formula, system, functional, remark, transition level above valence band of amorphous InGaZn4O7 (+6/+5) [eV]
O vacancy decorated with NH near the interface of amorphous HfO₂ on amorphous InGaZn₄O₇, "d_int = 0.6 Å (in a-InGaZn₄O₇, from interface #1)", HSE06 hybrid DFT, one site in one model; a metastable level; the glass itself may hold the carrier; the passivant doesn't stay bonded at the defect; includes a wider rearrangement of the stack; an unsure charge correction; its depth differs with its charge; this method missed its lab check, 2.07